compound & system & functional & remark & X-ray absorption cross-section σ at O K-edge peak 1 of 2 [Mb] & O K-edge XAS intensity at the top of peak 2 of 2 (as a cross section) [Mb] \\
\hline
low-density amorphous structure of InGaZnO₄ at 5.24 grams per cubic centimetre & O atom (neighbours Ga at 1.91 Å (which has 4 O), Ga at 1.91 Å (4 O), In at 2.33 Å (5 O), In at 2.42 Å (6 O)), quenched sample no. 5, free of defects, convolved with a 1 eV broadening function, energies calibrated on the observed peak of ZnO & LAK with a full core hole on r2SCAN geometries & not checked against measurements; a learned potential made the glass & 1.15 & 0.71 \\